DFT results

When the (001) facet of Pb2Re2O9 (C2/c, No. 15) is calculated with r²SCAN, the surface formation energy is 0.1 J m-2.
When the (130) facet of Nb3CuB3 (Cmcm, No. 63) is calculated with r²SCAN, the surface formation energy is 3.0 J m-2.
When the (01-12) surface of Nb3Mo4 (R-3m) is calculated with r²SCAN, the surface formation energy is 3.2 J m-2.
We ran r²SCAN+rVV10 on the (221) facet of Cs2(NO3)Cl (Pnma, No. 62) (remark: perhaps lowered by a distortion) and found that its surface formation energy is 0.2 J m-2.
When the (20-1) facet of TlHg2Cl5 (P2_1/m, No. 11) is calculated with r²SCAN+rVV10 (remark: perhaps lowered by a distortion), the surface formation energy is 0.2 J m-2.
We ran r²SCAN on the (211) facet of Nb5Si3 (I4/mcm, No. 140) and found that its surface formation energy is 2.6 J m-2.
We ran r²SCAN on the (001) facet of Li2AuAlAs2 (Pna2_1, No. 33) (another cut) (remark: may be polar) and found that its surface formation energy is 0.6 J m-2.
When the (110) facet of BaInNb2O6 (Fm-3m, No. 225) is calculated with r²SCAN, the surface formation energy is 0.9 J m-2.
When the (11-22) facet of V2Be3Zn (P6_3/mmc, No. 194) is calculated with GGA-PBEsol, the surface formation energy is 2.9 J m-2.
When the (310) facet of Si27As4 (I-43m, No. 217) is calculated with r²SCAN (remark: may be polar), the surface formation energy is 1.5 J m-2.
When the (10-14) facet of Bi2Sb2Te3 (R-3m, No. 166) is calculated with r²SCAN+rVV10, the surface formation energy is 0.5 J m-2.
When the (100) facet of PtSnS4 (P2/c, No. 13) is calculated with r²SCAN+rVV10, the surface formation energy is 0.1 J m-2.
When the (010) facet of Hf8C4N3 (C2/m, No. 12) is calculated with r²SCAN, the surface formation energy is 1.9 J m-2.
When the (100) facet of BaLa2Te4 (Fd-3m, No. 227) is calculated with r²SCAN, the surface formation energy is 0.4 J m-2.
We ran r²SCAN on the (01-12) facet of Be2AlF7 (R-3, No. 148) and found that its surface formation energy is 0.5 J m-2.
When the (111) facet of CuBeSi3As5 (P1, No. 1) is calculated with r²SCAN (remark: may be polar), the surface formation energy is 0.9 J m-2.